Simulation summary

ordered Hg0.75Zn0.25S0.25Te0.75 (R3m, no. 160), applied [11-20]–[0001] shear of +5.4% / SevenNet-0 (machine-learned potential) / energy relative to the unstrained cell: -3.133 meV/atom / shear stress: 0.432 GPa
Pb1 Se6 Sr5 (P-31m, no. 162) / GAM / computed band gap: 2.49 eV
Ag2 Cl6 Li1 Sb1 (R3, no. 146) / PET-MAD-S 1.6 (machine-learned potential) / energy of formation: -1.05 eV per atom
Br2 Cl4 S1 Tl2 (I4/mmm, no. 139) / HSE06 / energy of formation: -0.48 eV per atom
Ba2 S4 Sc1 (I4/mmm, no. 139) / SevenNet-l3i5 (machine-learned potential) / energy of formation: -1.84 eV per atom
Al5 As4 In1 P2 (P3m1, no. 156), at a pressure of 0.5 GPa / HSE06 / computed band gap: 1.33 eV
Ag1 Al4 Co2 (R-3m, no. 166), magnetic ordering: ferromagnetic / PBEsol / density of states within about 0.4 eV of the Fermi level: 0.589 states/eV per atom / spin polarisation near the Fermi level: -20.83 % / largest spin moment on one atom: 0.583 μB
MoPdPt (Cmmm) / HISS / volume: 14.8 Å³ per atom
ordered Mg0.125Cd0.5Zn0.375S (P3m1, no. 156), +1.6% axial strain in the [0001] direction / r²SCAN / volume: 23.0 Å³ per atom
C2H6Br5SeTa (Cmc2_1, no. 36), +0.8% equibiaxial strain in (100) / r²SCAN+D3(BJ) / longest distance from H to its first shell of neighbours: 1.088 Å / strain normal to the (100) plane: -0.320 %
As1 Bi1 Tl2 (I-42d, no. 122), -2.4% equibiaxial strain in (110) / PBEsol / computed band gap: 0.00 eV
Hf3Co4Ge4 (Immm) / r²SCAN / density of states within about 0.4 eV of the Fermi level: 0.624 states/eV per atom / shear modulus (Hill average): 101.3 GPa / Young's modulus (Hill average): 256.7 GPa / Poisson's ratio (Hill average): 0.267 / longitudinal speed of sound in a polycrystal: 5.367 km/s / transverse speed of sound in a polycrystal: 3.026 km/s